First-principles data

PET-MAD-S 1.6 (machine-learned potential) run on ordered AlTa0.5Nb0.5O4 (space group Cm), ε_[100] = +3%, uniaxial finished: ΔE vs. the undeformed cell = 5.676 meV/atom, axial stress under uniaxial loading (tensile positive) = 4.897 GPa
PBE+D3(BJ) run on Hf2ZrS6 (space group P-3m1), +1.5% uniaxial strain along [1-100], other dimensions held finished: ΔE vs. the undeformed cell = 2.123 meV/atom, axial stress under uniaxial loading (tensile positive) = 2.065 GPa
MACE-MPA-0 (machine-learned potential) run on ordered Mg0.5Cd0.25Hg0.25Te (space group Cm), +0.75% (001) biaxial strain finished: ΔE vs. the undeformed cell = 0.570 meV/atom, mean in-plane normal stress in the tension-positive convention = 0.340 GPa
PBE run on Ta5WC6 (space group Cmmm), under uniaxial strain of -1.5% in the [001] direction, other dimensions fixed (remark: doubtful) finished: ΔE vs. the undeformed cell = 7.010 meV/atom
rigid-ion Morse (force field) run on dicalcium stannate (space group Pbam), ε_[001] = -0.5%, uniaxial finished: ΔE vs. the undeformed cell = 0.203 meV/atom, axial stress under uniaxial loading (tensile positive) = -0.987 GPa
PBE run on ordered Ba0.5Sr0.5TiO3 (space group P4/mmm), ε_[001] = -0.8%, uniaxial finished: ΔE vs. the undeformed cell = 0.668 meV/atom, axial stress under uniaxial loading (tensile positive) = -2.034 GPa
MACE-MPA-0 (machine-learned potential) run on NaYC2O6 (space group C2), ε_[100] = -0.8%, uniaxial finished: ΔE vs. the undeformed cell = 0.201 meV/atom, axial stress under uniaxial loading (tensile positive) = -0.631 GPa
PBE run on InGaO3 (space group Cm), -3% (100) biaxial strain finished: ΔE vs. the undeformed cell = 12.21 meV/atom, mean in-plane normal stress in the tension-positive convention = -5.059 GPa
PBE run on tetragonal strontium hafnium oxide, under uniaxial strain of +2.25% in the [100] direction, other dimensions fixed finished: ΔE vs. the undeformed cell = 5.067 meV/atom, axial stress under uniaxial loading (tensile positive) = 5.451 GPa
PET-OMat-S (machine-learned potential) run on ordered CoNiSi0.75Ge0.25 (space group Pm), ε_[010] = +2%, uniaxial finished: ΔE vs. the undeformed cell = 3.135 meV/atom, axial stress under uniaxial loading (tensile positive) = 4.583 GPa
rVV10 run on tetradymite-type Sb2SeTe2 (space group R-3m), +2.25% biaxial strain in the (0001) plane finished: ΔE vs. the undeformed cell = 6.713 meV/atom, mean in-plane normal stress in the tension-positive convention = 1.466 GPa
PET-OMAD-S (machine-learned potential) run on LiMg2Pt (space group Fm-3m), -0.5% (001) biaxial strain finished: ΔE vs. the undeformed cell = 0.202 meV/atom, mean in-plane normal stress in the tension-positive convention = -0.398 GPa